Compound; Method; Remark; Result
P6/mmm LaCu2(10-10)/P-42_1m AgYTe2(100) contact, coincidence cell 4; r2SCAN+rVV10 with HSE06 band edges; this method failed a lab check: a barrier's change between two metals on one substrate; "n-type barrier height 0.816 eV; p-type barrier height 0.621 eV"
monolayer PtSe2 stacked on monolayer W0.75Mo0.25S2; r2SCAN+rVV10; -; "Eb 15.9 meV Å⁻²; interlayer distance d 3.42 Å; interface dipole (ID) -0.0210 eV"